Compound, Symmetry, Theory, "Electrons per atom (filled shells, Ge 4p)", "Band centre from the Fermi level (filled shells, Ge 4p) [eV]"
Pr2Ni3Ge5, Ibam, DFT (r2SCAN), 2.8, -3.65